* anatase titanium dioxide, nickel interstitial defect (Ni_i): r²SCAN with HSE06 band edges transition level above valence band (+4/+3) 1.01 eV, transition level below conduction band (+4/+3) 2.63 eV, transition level above valence band (+3/+2) 1.81 eV, transition level below conduction band (+3/+2) 1.83 eV
* monoclinic lanthanum niobate, missing lanthanum atom (V_La): r²SCAN with HSE06 band edges transition level above valence band (+3/+2) 0.80 eV, transition level below conduction band (+3/+2) 4.56 eV
* baddeleyite (zirconium dioxide), nitrogen–strontium complex (N_O–Sr_Zr): PBE0 (remark: N_O–Sr_Zr(+5) may not be converged) transition level above valence band (+5/+3) 0.87 eV
* amorphous Al0.5N0.5, iron-on-aluminum substitution (Fe_Al), arithmetic mean over sites: HSE (remark: this method failed its lab check in oxides; a learned potential made the glass) transition level above valence band (+1/0) 0.62 eV
* SnBe2SiAs4 in I-4, oxygen-on-arsenic substitution (O_As): HSE transition level above valence band (+1/0) 0.33 eV, transition level below conduction band (+1/0) 0.98 eV, transition level above valence band (0/-1) 0.64 eV, transition level below conduction band (0/-1) 0.68 eV
* silicon, substitutional platinum atom (Pt_Si): DD-RSH-CAM transition level above valence band (+1/0) 0.45 eV, transition level below conduction band (+1/0) 0.63 eV, transition level above valence band (0/-1) 0.97 eV, transition level below conduction band (0/-1) 0.11 eV [experimental value: Si (Fd-3m): defect level above the valence band 0.32 eV (for Pt, deep donor), defect level below the conduction band 0.85 eV (for Pt, donor level, substitutional), defect level above the valence band 0.42 eV (for Pt, acceptor, lower of two levels), defect level below the conduction band 0.23 eV (for Pt, acceptor -/0, substitutional)]
* zinc-blende GeSi in F-43m, Ba on Ge's site: HSE (remark: further charges may be stable) transition level above valence band (0/-1) 0.39 eV, transition level below conduction band (0/-1) 0.71 eV, transition level above valence band (-1/-2) 0.71 eV, transition level below conduction band (-1/-2) 0.39 eV
* BaZnO2 in P3121, Al on Zn's site: r²SCAN with HSE06 band edges (remark: further charges may be stable) transition level above valence band (+1/0) 3.91 eV
* Cu2CdSiSe3S in Cm, In on Cd's site: DD-RSH-CAM (remark: further charges may be stable) transition level above valence band (+1/-1) 1.81 eV, transition level below conduction band (+1/-1) 0.37 eV
* monoclinic hafnia in P2_1/c, niobium–oxygen complex (Nb_Hf–O_i): PBE0 (remark: Nb_Hf–O_i(+1) is lower with its parts further apart) transition level above valence band (+1/-1) 2.47 eV
* gamma-lithium metaborate, native boron interstitial (B_i): r²SCAN with HSE06 band edges (remark: further charges may be stable) transition level above valence band (-2/-3) 8.00 eV, transition level below conduction band (-2/-3) 1.21 eV
* wurtzite indium arsenide, arsenic-on-indium antisite defect (As_In): HSE (remark: further charges may be stable) transition level above valence band (+2/+1) 0.26 eV, transition level below conduction band (+2/+1) 0.21 eV
* SrGa2Ge2O8 in P21/c, Ga on Ge's site, site 4e at 0.06 0.08 0.74: DD-RSH-CAM (remark: further charges may be stable) transition level above valence band (+1/0) 2.64 eV, transition level below conduction band (+1/0) 4.97 eV
* Mg2ZnN2 in I4/mmm, O on N's site: r²SCAN with HSE06 band edges (remark: further charges may be stable) transition level above valence band (+1/0) 1.29 eV
* GaLiK2F6 in Fm-3m, nickel-on-lithium substitution (Ni_Li): r²SCAN with HSE06 band edges (remark: further charges may be stable) transition level above valence band (+3/+2) 1.00 eV, transition level above valence band (+2/+1) 1.58 eV
* rhombohedral perovskite LAO, calcium–calcium complex (Ca_La–Ca_La): HSE (remark: the host may rearrange around Ca_La–Ca_La(+1); a lower state of Ca_La–Ca_La(+1) may be missing; the host may rearrange around Ca_La–Ca_La(0)) transition level above valence band (+1/0) 0.28 eV, transition level below conduction band (+1/0) 5.18 eV
* tribarium silicate in I4/mcm, carbon-on-oxygen substitution (C_O), Wyckoff position 16l (0.13, 0.63, 0.34): r²SCAN with HSE06 band edges transition level above valence band (+1/0) 1.48 eV